{"formula": "cubic germanium (Ge)", "sg": "Fd-3m", "case": "constant hydrostatic P = 4 GPa, tension ∥ [100], other σ_ij relaxed, σ and ε referenced to the state under P alone", "xc": "r2SCAN", "length of the most stretched Ge–Ge bond at 12.5% tensile strain [angstrom]": 2.481, "length of the most stretched Ge–Ge bond at 15% tensile strain [angstrom]": 2.498, "length of the most stretched Ge–Ge bond at 17.5% tensile strain [angstrom]": 2.514, "length of the most stretched Ge–Ge bond at 20% tensile strain [angstrom]": 2.529, "length of the most stretched Ge–Ge bond at 22.5% tensile strain [angstrom]": 2.546, "length of the most stretched Ge–Ge bond at 25% tensile strain [angstrom]": 2.560}